Calculations on the (001) facet of cotunnite SrF2 (thickness t = 7.4 Å) with GGA-PBEsol yield an electron affinity χ of 1.15 eV.